Computed values

uncovered (111) face of platinum, adsorbed product of the step CCTBA → CO* + C11H10Co2O5* (CCTBA dissociates at its Co-C bond), adsorbed at an areal density of 0.94/nm² by r2SCAN on r2SCAN+rVV10 geometries (remark: the program warned about the relaxation's electronic state; the product may have lower forms) → electron work function (EWF) with adsorbate 5.29 eV
Ta in Im-3m, Rh migration by the interstitial mechanism by r2SCAN → rhodium Bader net charge in the minimum-energy state -1.60 e, m_Rh, lowest-energy state 0 μ_B, relaxation volume in the lowest-energy state 22.6 Å3, shortest Rh-Ta distance in the lowest-energy state 2.30 Å